DFT results

Task: estimate the DFT-r2SCAN result for orthorhombic ScNbPt2Sn2 in Pmn21, orthorhombic.
Answer: electronic permittivity 17.5, ionic permittivity 4.80, refractive index 4.19, birefringence 0.041, reflectance below the gap 0.378 and electronic polarisability 25.2 Å³ per formula unit

Q: What does DFT-r2SCAN give for rhombohedral BaAgB9O15 in R3c, rhombohedral (calculated at 300 K)?
A: The frequency below which heat is carried (50%) is 254 cm-1 and the frequency below which heat is carried (90%) is 614 cm-1.

Q: What does r2SCAN+rVV10 give for orthorhombic In2Se3 in Imm2, orthorhombic (calculated at 600 K)?
A: The median free path (heat carriers) is 7.2 nm, the median speed (heat carriers) is 1.4 km/s and the median lifetime (heat carriers) is 5.8 ps.

Task: estimate the DFT-r2SCAN result for monoclinic Ca2ScSbO6 in P21/c, monoclinic.
Answer: isochoric specific heat at 298 K 0.564 J/(g K)

Task: estimate the r2SCAN + SOC result for holes in the valence band of monoclinic Bi3SbS6 in P21/m, monoclinic (remark: The undoped crystal's own electrons and holes change the coefficient by 10 μV/K or more up to 10¹⁹ per cm³ at 900 K, and the second set's often at heavier doping and lower temperature too. Those values, of which some even have their sign reversed, hang on the gap, and on giving electrons and holes the same relaxation time. r2SCAN usually makes a gap too narrow. HSE06 gives these bands a gap of 1.19 eV).
Answer: Seebeck coefficient at 300 K (doping 1e+18 per cm³) 610 μV/K, Seebeck coefficient at 300 K (doping 1e+19 per cm³) 412 μV/K, Seebeck coefficient at 300 K (doping 1e+20 per cm³) 223 μV/K and Seebeck coefficient at 300 K (doping 1e+21 per cm³) 82 μV/K

Task: estimate the DFT-r2SCAN result for orthorhombic BaReH9 in Cmcm, orthorhombic.
Answer: electronic permittivity 3.56, ionic permittivity 7.18, refractive index 1.89, birefringence 0.042, reflectance below the gap 0.094 and electronic polarisability 12.4 Å³ per formula unit

Q: What does DFT-r2SCAN give for rhombohedral LaNi2Si in R-3m, rhombohedral?
A: The plasma energy (a) is 5.7 eV and the plasma energy (c) is 3.2 eV.

Task: estimate the r2SCAN + SOC result for n-type carriers in rhombohedral ordered Sr0.5Ca0.5O in R-3m, rhombohedral.
Answer: Seebeck coefficient at 300 K (doping 1e+18 per cm³) -524 μV/K, Seebeck coefficient at 300 K (doping 1e+19 per cm³) -327 μV/K, Seebeck coefficient at 300 K (doping 1e+20 per cm³) -146 μV/K and Seebeck coefficient at 300 K (doping 1e+21 per cm³) -38 μV/K